Computed values

We ran DFT (r2SCAN) on BaZnSn (P-6m2, hexagonal) and found that its width of the energy range where the principal components of Re ε differ in sign is 0.00 eV and its mean interband ε″ (800–2500 nm) is 15. We ran DFT (r2SCAN) on BaAu5In2 (Immm) and found that its width of the energy range where the principal components of Re ε differ in sign is 0.00 eV and its mean interband ε″ (800–2500 nm) is 36. We ran DFT (r2SCAN) on Sc2MgAu4In (R-3m) and found that its width of the energy range where the principal components of Re ε differ in sign is 0.00 eV and its mean interband ε″ (800–2500 nm) is 41. We ran DFT (r2SCAN) on LaAg₂Sn₂ (P4/nmm, tetragonal) and found that its width of the energy range where the principal components of Re ε differ in sign is 0.00 eV and its mean interband ε″ (800–2500 nm) is 27. When V₅Co (Cmmm, orthorhombic) is calculated with DFT (r2SCAN), the width of the energy range where the principal components of Re ε differ in sign is 0.00 eV and the mean interband ε″ (800–2500 nm) is 51. We ran DFT (r2SCAN) on Y3Au2Ga (P4/mmm) and found that its width of the energy range where the principal components of Re ε differ in sign is 0.00 eV and its mean interband ε″ (800–2500 nm) is 38. When BaCoIrP₂ (I-4m2, tetragonal) is calculated with DFT (r2SCAN), the width of the energy range where the principal components of Re ε differ in sign is 0.00 eV and the mean interband ε″ (800–2500 nm) is 17. We ran DFT (r2SCAN) on Mg₄Ag₄Zn₃ (I4/mmm, tetragonal) and found that its width of the energy range where the principal components of Re ε differ in sign is 0.00 eV and its mean interband ε″ (800–2500 nm) is 33. We ran DFT (r2SCAN) on LaPtAuIn2 (P4/nmm) and found that its width of the energy range where the principal components of Re ε differ in sign is 0.00 eV and its mean interband ε″ (800–2500 nm) is 36. We ran DFT (r2SCAN) on SrAu (Pnma, orthorhombic) and found that its width of the energy range where the principal components of Re ε differ in sign is 0.00 eV and its mean interband ε″ (800–2500 nm) is 31. We ran DFT (r2SCAN) on La₃Zn₈In₃ (Immm, orthorhombic) and found that its width of the energy range where the principal components of Re ε differ in sign is 0.00 eV and its mean interband ε″ (800–2500 nm) is 49. When Ba2PtCuAl4 (Amm2) is calculated with DFT (r2SCAN), the width of the energy range where the principal components of Re ε differ in sign is 0.00 eV and the mean interband ε″ (800–2500 nm) is 30. We ran DFT (r2SCAN) on Sr3Pt4Si2 (C2/m) and found that its width of the energy range where the principal components of Re ε differ in sign is 0.34 eV and its mean interband ε″ (800–2500 nm) is 31. When Sr₃Rh₂Pd₂Sb₄ (P-3m1, trigonal) is calculated with r²SCAN+rVV10, the width of the energy range where the principal components of Re ε differ in sign is 0.22 eV and the mean interband ε″ (800–2500 nm) is 18. When Ac2Pd2Au (Cmmm) is calculated with DFT (r2SCAN), the width of the energy range where the principal components of Re ε differ in sign is 0.00 eV and the mean interband ε″ (800–2500 nm) is 30. When NbAl (Cmmm, orthorhombic) is calculated with DFT (r2SCAN), the width of the energy range where the principal components of Re ε differ in sign is 0.00 eV and the mean interband ε″ (800–2500 nm) is 35.